compound	space group	case	method	remark	result
Ru	-	(0001) top surface, current in that plane and perpendicular to [11-20], single crystal with fully diffuse surfaces	r2SCAN + a Boltzmann size-effect model	not checked against measurements	resistivity of a 5 nm wide square wire at 295 K 17.2 μΩ cm; resistivity of a 10 nm wide square wire at 295 K 12.0 μΩ cm; resistivity of a 20 nm wide square wire at 295 K 9.38 μΩ cm
CrB-type VB	-	(010) top surface, current in that plane and perpendicular to [001], single crystal with fully diffuse surfaces	r2SCAN + a Boltzmann size-effect model	not checked against measurements; its bulk resistivity comes from a calculation that missed its lab check	resistivity of a 5 nm wide square wire at 295 K 55.1 μΩ cm; resistivity of a 10 nm wide square wire at 295 K 34.2 μΩ cm; resistivity of a 20 nm wide square wire at 295 K 23.5 μΩ cm
Ni3 Sb1	Pmmn	(110) top surface, current along [001], single crystal with fully diffuse surfaces, with the a axis shorter than b	r2SCAN + a Boltzmann size-effect model	not checked against measurements; its bulk resistivity comes from a calculation that missed its lab check	resistivity of a 5 nm wide square wire at 295 K 29.6 μΩ cm; resistivity of a 10 nm wide square wire at 295 K 20.3 μΩ cm; resistivity of a 20 nm wide square wire at 295 K 15.7 μΩ cm
Be1 Ta2	I4/mcm	averaged over orientations, single crystal with fully diffuse surfaces	PBEsol + a Boltzmann size-effect model	not checked against measurements; its bulk resistivity comes from a calculation that missed its lab check	resistivity of a 5 nm wide square wire at 295 K 61.3 μΩ cm; resistivity of a 10 nm wide square wire at 295 K 48.7 μΩ cm; resistivity of a 20 nm wide square wire at 295 K 42.5 μΩ cm; resistivity of a 50 nm wide square wire at 295 K 39.1 μΩ cm
In	I4/mmm	averaged over orientations, single crystal with fully diffuse surfaces	RPBE + a Boltzmann size-effect model	not checked against measurements	resistivity of a 5 nm wide square wire at 295 K 27.2 μΩ cm; resistivity of a 10 nm wide square wire at 295 K 19.0 μΩ cm; resistivity of a 20 nm wide square wire at 295 K 14.9 μΩ cm; resistivity of a 50 nm wide square wire at 295 K 12.7 μΩ cm
Zr2Si	I4/mcm	(001) top surface, current in that plane and perpendicular to [100], single crystal with fully diffuse surfaces	r2SCAN + a Boltzmann size-effect model	not checked against measurements; its bulk resistivity comes from a calculation that missed its lab check	resistivity of a 5 nm wide square wire at 295 K 91.1 μΩ cm; resistivity of a 10 nm wide square wire at 295 K 60.7 μΩ cm; resistivity of a 20 nm wide square wire at 295 K 45.4 μΩ cm
ε-NiIn	P6/mmm	(10-10) top surface, current in that plane and perpendicular to [0001], single crystal with fully diffuse surfaces	r2SCAN + a Boltzmann size-effect model	not checked against measurements; its bulk resistivity comes from a calculation that missed its lab check	resistivity of a 5 nm wide square wire at 295 K 98.2 μΩ cm; resistivity of a 10 nm wide square wire at 295 K 63.9 μΩ cm; resistivity of a 20 nm wide square wire at 295 K 44.6 μΩ cm
Rh2 Si2 Y1	I4/mmm	averaged over orientations, single crystal with fully diffuse surfaces	r2SCAN with spin–orbit coupling + a Boltzmann size-effect model	not checked against measurements; its bulk resistivity comes from a calculation that missed its lab check	resistivity of a 5 nm wide square wire at 295 K 57.3 μΩ cm; resistivity of a 10 nm wide square wire at 295 K 39.4 μΩ cm; resistivity of a 20 nm wide square wire at 295 K 30.1 μΩ cm; resistivity of a 50 nm wide square wire at 295 K 24.6 μΩ cm